When IrLaAs (I4_1md) is calculated with r²SCAN, the density is 10.14 g/cm³, the energy above competing phases is 56 meV/atom, the cohesive energy is 5.81 eV/atom and the states at Fermi level is 0.52 per eV per atom. We ran r2SCAN+rVV10 on a neutral molybdenum vacancy defect in Mo2RuSe4 (P-1) and found that its change of the net moment by a vacancy is 0.00 μB. When Mo15BiY16O48 (P-1) is calculated with r2SCAN+U, the volume is 12.6 Å³/atom. We ran r²SCAN on K2Ti4O9 (C2/m) and found that its depth of the self-trapped hole's level is 2.21 eV and its hole self-trapping energy is 0.91 eV. When CuMg3Sc4 (P4/mmm) is calculated with PBEsol, the formation energy is -0.08 eV/atom. When Al4CdAs4S (R3m) is calculated with r2SCAN+rVV10, the bulk modulus is 74 GPa. We ran r²SCAN on a (110)-oriented TaAs surface (I4_1md) and found that its work function is 4.13 eV. When interstitial F in Pt3Sn2Sb4 (Pm) is calculated with r²SCAN, the volume that one added F atom takes up is 12.0 Å³ and the change of the cell's net moment with one F atom added is 0.00 μB. When a neutral Te vacancy in AgMg2GaTe4 (I-42m) is calculated with r2SCAN+rVV10, the change of the net moment by a vacancy is 0.00 μB. When a (211)-oriented Heusler AlVNi2 surface (no spin) is calculated with PBEsol, the work function is 4.38 eV. We ran r2SCAN+rVV10 on Sc8Te (P-62m) and found that its net magnetic moment is 0.00 μB/atom. When chlorine at the selenium position in HfSe2 (P-3m1) is calculated with the study of a defect (r2SCAN+rVV10, against HSE06's band edges), the defect's formation energy in mid-gap, under the growth that favours it is -0.26 eV.